r2SCAN+rVV10 predicts that As4O5Cl2 (space group No. 14) has a volume of 19.5 Å³/atom.

r2SCAN+rVV10 gives Ca5Ga2Sb6 (space group No. 55) a mean linear thermal expansion at 300 K in the full quasi-harmonic approximation by r2SCAN of 15.2 10⁻⁶/K and a share of the positive part of the expansion at 300 K that modes with a negative Grüneisen parameter cancel, by r2SCAN of 0.00 %.

r2SCAN gives CdBeO2 (space group No. 122) a magnetic moment of 0.00 μB/atom.

r2SCAN+rVV10 gives ordered Cd0.2Zn0.8Te (space group No. 119) a shear modulus of 22 GPa and a Young's modulus of 57 GPa.

r2SCAN, from the Fermi surface gives Ta2Co3Ge (space group P63/mmc) a mean plasma frequency of 2.13 eV.

r2SCAN predicts that Y2Zn17 (space group R-3m) has a shear modulus of 62.8 GPa and a Young's modulus of 155 GPa.

r2SCAN+rVV10 predicts that a (213)-oriented ZnSiBi2 surface (space group No. 122) has a surface energy of 0.65 J/m2.

r2SCAN predicts that UNi2Sn2 (space group I4/mmm) has a volume of 19.8 Å³/atom.

r2SCAN predicts that Ag2ZnBr2Cl2 (space group Pmn21) has an electronic permittivity by r2SCAN of 3.67.

HSE06 gives SrBiVO5 (space group No. 2) a calculated least direct gap of 4.19 eV and a calculated band gap with spin-orbit coupling of 3.91 eV.

r2SCAN+rVV10 gives a (11-1)-oriented K2Zn(NH2)4 surface (space group No. 2) a surface energy of 0.28 J/m2.

HSE06 predicts that CuZn2V2O8 (space group No. 2) (remark: without scattering by spins) has a lattice thermal conductivity along a at 300 K by the Boltzmann equation in HSE06 of 6.78 W/(m K), a lattice thermal conductivity along b at 300 K by the Boltzmann equation in HSE06 of 5.82 W/(m K), a lattice thermal conductivity along c at 300 K by the Boltzmann equation in HSE06 of 4.03 W/(m K), a mean lattice thermal conductivity with one isotope of each element at 300 K by the Boltzmann equation in HSE06 of 5.57 W/(m K) and a lattice thermal conductivity in its best direction at 300 K by the Boltzmann equation in HSE06 of 7.17 W/(m K).